Simulation summary

| Compound | Symmetry | System | Functional | Remark | Result |
|---|---|---|---|---|---|
| tetragonal MgIn2 | I4/mmm | +4.5% uniaxial strain along [110], other dimensions held | vdW-DF-cx | - | density of states within about 0.2 eV of the Fermi energy 0.453 states/eV per atom; Fermi-surface average of vF 11.03 10⁵ m/s; energy difference ΔE with respect to the unstrained lattice 7.750 meV per atom; axial stress under uniaxial loading (tensile positive) 1.978 GPa |
| orthorhombic Rb2PdBrCl2I | Amm2 | - | GGA-PBEsol | doubtful | reciprocal of the direction-averaged inverse hole effective mass 1.837 m_e |
| rhombohedral TiSnPtSe6 | R3 | - | DFT-LDA | doubtful: it includes the strain energy of another functional's geometry | ΔEf -0.6 eV per atom |
| ZrSiC2 | R3m | - | rev-vdW-DF2 | without LO-TO splitting | ω_max(Γ) 851 cm-1 |
| tetragonal Mn2N | P42/mnm | - | PET-OMat-S (machine-learned potential) | - | lowest zone-center optical phonon frequency (negative if imaginary) -223.2 cm-1 |
| monoclinic Cu2ZnIn2Se5 | Cm | on the lattice of Cu2CdIn2Se5 | r2SCAN0 | - | calculated lowest direct bandgap 1.437 eV |
| YSc2O3 | P-3m1 | - | MACE-MPA-0 (machine-learned potential) | - | lowest zone-center optical phonon frequency (negative if imaginary) 113.9 cm-1 |
| tetragonal MgCoCu2B | P4/mmm | - | GGA-PBEsol | - | ΔEf 0.0 eV per atom |